DFT results

At the r2SCAN molecular dynamics level, the recoil ejection of Al from the surface of F-modified Al(100) (0.8 F nm⁻² added to the bare surface) (Al launched straight out along the surface normal, E_recoil = 4.996 eV, 8×Al-Al + 1×Al-F bonds, 1.16 Å under the highest atom, A = 1.27 nm², T = 0 K, one run) shows a restoring force F acting on the recoiling Al atom at 9 fs of 2.34 eV/Å, a restoring force F acting on the recoiling Al atom at 19.08 fs of 1.01 eV/Å, a restoring force F acting on the recoiling Al atom at 29.83 fs of 0.77 eV/Å, a restoring force F acting on the recoiling Al atom at 41.45 fs of 0.83 eV/Å, a restoring force F acting on the recoiling Al atom at 51.93 fs of 0.95 eV/Å and a restoring force F acting on the recoiling Al atom at 65.77 fs of 0.97 eV/Å.